the loss of H⁺ from the neutral complex [Hf(C2H3O2)2(OH)2(H2O)2] to give [Hf(C2H3O2)2(OH)3(H2O)]⁻ in water (ligand, in any protonation state: acetate) was studied in r²SCAN-D4/SMD//B3LYP-D4 with no outer waters and a literature proton hydration energy (remark: the same calculation in ωB97M-V/SMD missed its lab check; the method's mean absolute error on like measurements is 4.0 log units), where its pKa at 25 °C equals 6.3.

the aqueous protolytic equilibrium [Pt(NH3)3(H2O)]²⁺ ⇄ [Pt(NH3)3(OH)]⁺ + H⁺ was studied in ωB97M-V/C-PCM//B3LYP-D4 with no outer waters and a literature proton hydration energy (remark: the same calculation in ωB97M-V/SMD missed its lab check), where its pKa at 25 °C equals 1.8.

the formation of neutral [Ru(C2H4NO2)(OH)(H2O)3] and H⁺ from the [Ru(C2H4NO2)(H2O)4]⁺ cation in water (ligand, in any protonation state: glycinate) was studied in ωB97M-V/SMD//B3LYP-D4 with 12 explicit outer waters (remark: this method missed its lab check; the method's mean absolute error on like measurements is 1.6 log units), where its pKa at 25 °C equals 9.9 and its standard Gibbs energy of reaction at 25 °C equals 56.6 kJ/mol.